First-principles data

crystal	system	theory	remark	energy per atom above the bulk-metal reference [eV]	E_bind per atom, free-atom reference (positive = stable) [eV]
Ir_3 adsorbed on Si(100)-(2×1) with every dimer terminated as NH2–Si–Si–H and all NH2 ends on the same side of the row	lowest form found, including any reaction with the surface	r2SCAN+rVV10	this method missed its lab check; may include a change of the surface itself; an atom lies within the surface; it reacts with the surface, and a lower structure may well be missing	1.04	6.54